Computed values

| compound | symmetry | system | functional | remark | result | experimental value |
|---|---|---|---|---|---|---|
| rutile HfO2 (001) surface | - | 4.8 Å thick | HSE06@PBE | - | electron affinity 1.85 eV | HfO2 (phase not stated): electron affinity 2.5 eV |
| Sr4As2O | I4/mmm | - | MACE-MPA-0 (machine-learned potential) | - | volume per atom 27.9 A^3/atom | - |
| Ti3TaSi8 | Cm | neutral Si vacancy (site 1 of 6), 24-atom cell | r2SCAN | - | density of electronic states g(E) within roughly 0.4 eV on either side of the Fermi level 0.268 states/eV per atom | - |
| InGaAsSb | P3m1 | (11-20) surface, 4.3 Å film | MACE-MPA-0 (machine-learned potential) | - | surface energy σ 0.29 J m⁻² | - |
| Ni3Ga (111) surface | #221 | 8.3 Å thick | PBE | - | density of electronic states g(E) within roughly 0.2 eV on either side of the Fermi level 0.986 states/eV per atom; electron spin polarization in an energy window around EF -45.60 %; maximum site-projected spin moment 0.305 μ_B | - |
| NiAs-type PtSn | - | - | PBE | - | density of electronic states g(E) within roughly 0.4 eV on either side of the Fermi level 0.344 states/eV per atom | - |
| LaSO (110) surface | #64 | 5.4 Å thick | revPBE | - | ionisation energy 3.74 eV | - |
| MoSSe | Pm | sheet, 2 layers | PBE+rVV10L | doubtful | ionisation energy 5.25 eV | - |